Simulation summary

Crystal; Symmetry; System; Theory; Result
NiNb3Si2; No. 63; -; r2SCAN meta-GGA; total magnetic moment per atom 0.00 μB per atom
Ga4CrV7N4; No. 186; -; r2SCAN meta-GGA; "crystal density 6.64 g/cm^3; energy relative to competing phases 29 meV atom⁻¹; energy of cohesion 4.98 eV atom⁻¹; Fermi-level density of states 0.54 per eV per atom"
K2Fe3O4; Ibam; start: HSE06; DFT (HSE06); HSE06 band gap before the G0W0 quasiparticle correction 1.46 eV
FeBiSr2O6; No. 12; -; r²SCAN+U; "rigidity modulus 59 GPa; elastic modulus (E) 155 GPa"
SnCoO4; No. 60; -; r²SCAN+U+rVV10; formation energy -1.40 eV atom⁻¹
Nb6Si; No. 12; -; r2SCAN meta-GGA; "crystal density 7.88 g/cm^3; energy relative to competing phases 75 meV atom⁻¹; energy of cohesion 6.39 eV atom⁻¹; Fermi-level density of states 0.85 per eV per atom"
NaAlC2O6; No. 148; -; G0W0@r²SCAN, before the exciton; calculated QP gap Eg (G₀W₀, no e–h interaction) 8.91 eV
RuInSrO5; No. 70; -; r2SCAN meta-GGA; "maximum atomic magnetic moment μ_max 1.57 μB; μ0M 0.00 T; magnetic energy difference ΔE = E_other − EFM (lowest-energy other order) -18 meV per magnetic atom"
HfMo2Mn; P1; -; r2SCAN meta-GGA; formation energy -0.09 eV atom⁻¹
Fe7Nb4Zr2; No. 166; (10-14) slab; r2SCAN meta-GGA; E_vac − EF 3.57 eV
MnZr4Si; No. 124; (3 3 2) slab; r2SCAN meta-GGA; surface formation energy 1.84 J m⁻²
Cr2P; Pnma; (111) surface; DFT (PBEsol); E_vac − EF 4.47 eV